Computed values

crystal; system; functional; remark; result
a-InGaZnO4 functionalized with OH at 6.9 groups/nm²; "surface Ga atom (bonded to 3 O, and to Cl of the adsorbate; 1.2 Å below the adsorbate-free surface's top heavy atom) beside reacted SiHCl3 (split into Cl2HSi (on O) and Cl (on Ga)), surface coverage 0.86 nm⁻²"; PBEsol ΔSCF on r2SCAN+rVV10 geometries; "its lab check passed, but had no case like this; one small patch, and a learned potential made the glass; the surface is metastable, as it has a lower form; its calibration, in a metal, may not carry over; other products may be lower"; core-level Ga 2p3/2 binding energy (from the vacuum level of the adsorbate-free surface, calibrated to one measured line) 1122.24 eV
amorphous In-Zn mixed oxide with a molar In-to-Zn ratio of 1:1; "Zn atom (bonded to 4 O; 3.70 Å from the defect) at interstitial H (charge +1; as a hydroxyl; nearest metals Zn at 2.5 Å, Zn at 2.6 Å, Zn at 2.6 Å, Zn at 2.7 Å and Zn at 2.7 Å)"; r²SCAN; "not checked against measurements; a learned potential made the glass; the structure isn't a minimum in HSE06; includes a lasting rearrangement of the glass; without the cell's charged background, about 0.2 eV higher per unit of positive charge; with the core hole its sign may differ"; "initial-state Zn 1s binding-energy shift (relative to its element's mean in the defect-free film) 0.14 eV; initial-state Zn 1s binding-energy shift (relative to the same atom without the defect) -0.03 eV"
t-ZrO2 (space group P42/nmc) co-doped with 3.12% La and 3.12% Gd on cation sites plus 1.56% compensating V_O per O site; unstressed, disorder represented by a single Zr30LaGdO63 quasirandom cell; r2SCAN+rVV10; -; "mean Born effective charge of La 4.24 e; mean Born effective charge of Zr 5.43 e; mean Born effective charge of Gd 4.08 e; mean Born effective charge of O -2.72 e"
Gd-doped tetragonal (P42/nmc) Hf0.5Zr0.5O2 with Gd on 6.25% of cation sites and compensating vacancies on 1.56% of O sites; on a (001) polar-phase template at +3% epitaxial strain, in its own energetically favored orientation, one Hf15Zr15Gd2O63 quasirandom configuration; DFT-LDA; "the same calculation in r2SCAN+rVV10 missed its lab check; the tetragonal cell is distorted, and is tetragonal only on average"; "mean static permittivity (at fixed strain) 34.7; static permittivity normal to the film (at fixed strain, with its fourfold axis in the film's plane) 26.8; lowest principal static permittivity (at fixed strain) 24.0; middle principal static permittivity (at fixed strain) 28.3; highest principal static permittivity (at fixed strain) 51.7"
Hf0.5Zr0.5O2:Si (Pca2₁, Si on 6.25% of cation sites); (001) film, εxx = εyy = -2%, single SQS cell (Hf15Zr15Si2O64), lowest unconstrained switching pathway found, 32 f.u. switched; GGA-PBEsol; "not checked against measurements; the path passes a structure below both polar states"; switching barrier 9.4 meV per formula unit
single Mn atom on unsupported monolayer hexagonal BN with one B vacancy at 6% equibiaxial tensile strain; -; HSE06+rVV10 on r2SCAN+rVV10 geometries; the same calculation in r2SCAN+rVV10 missed its lab check; "binding energy (at its deepest site, against the free atom, positive if bound) 8.21 eV; energy relative to the free atom (at the transition state for passing through) -8.22 eV"
the gas-phase dissociative ionization e⁻ + TiCl3(OtBu) → TiCl3 + OtBu⁺ (rearranged) + 2 e⁻; -; r2SCAN-D4//ωB97X-D3(BJ); not checked against measurements; thermochemical threshold energy at 0 K 10.29 eV
production of SH⁻ plus SiCl3 by dissociative attachment of a free electron to vapor-phase SiCl3(SH); -; PBE0-D3(BJ)//ωB97X-D3(BJ); not checked against measurements; thermochemical threshold energy at 0 K 1.52 eV